At the PBEsol level, Cl diffusion along the Σ9 (114)[1-10] symmetric tilt grain boundary in fcc Cu (remark: the same calculation in r2SCAN missed its lab check) shows a segregation energy relative to the most stable site in bulk Cu (negative = favourable) of -0.49 eV.